crystal & case & method & remark & E_diss at 0 K [eV] \\
\hline
the gas-phase dissociation OsF6⁻ → OsF5 + F⁻ & - & ωB97M-V//ωB97X-D3(BJ) & not checked against measurements & 5.56 \\
the gas-phase dissociation PhCN⁻ → C7H4N⁻ (SMILES N#Cc1[c]cccc1) + H & parent molecule: benzonitrile & ωB97M-V//ωB97X-D3(BJ) & not checked against measurements & 2.99 \\
CHFBrI⁺(g) dissociating from its rearranged geometry to CHFBr⁺(g) and I(g) & - & ωB97M-V//ωB97X-D3(BJ) & not checked against measurements & 0.60 \\
dissociation of AlHBr2⁻ into AlBr2⁻ and H in the gas phase & - & ωB97M-V//ωB97X-D3(BJ) & not checked against measurements & 1.96 \\
gas-phase dissociation SiMe3(nBu)⁺ → SiMe2(nBu)⁺ + CH3 & - & ωB97M-V//ωB97X-D3(BJ) & not checked against measurements & 0.91 \\
the gas-phase dissociation HfCl3(OEt)⁺ → HfCl3⁺ + OEt & - & ωB97M-V//ωB97X-D3(BJ) & not checked against measurements; a structure keeps a stray imaginary mode & 2.79 \\
the gas-phase dissociation ZrH2F2⁺ (rearranged) → ZrHF2⁺ + H & - & ωB97M-V//ωB97X-D3(BJ) & not checked against measurements & 2.22 \\
SeO + F⁺ dissociation channel of isolated SeOF⁺ & - & ωB97M-V//ωB97X-D3(BJ) & not checked against measurements & 10.96 \\